Calculations on a surface W atom (bonded to 10 W, and to N of the adsorbate; level with the adsorbate-free surface's top heavy atom; one of 4 alike) beside reacted NO (split into N (on W) and O (on W)) on bare W(110) (coverage 0.88 per nm²) with r²SCAN+rVV10 (remark: other products may be lower) yield a d_min(W–W) of 2.70 Å, a largest bonded W–W distance of 3.20 Å and a tungsten–nitrogen bond distance to the adsorbate of 1.95 Å.